Computed values

[optB88-vdW] InGa3P4 (Amm2): mixing energy relative to GaP and InP in the P42/mnm structure = 21.45 meV/atom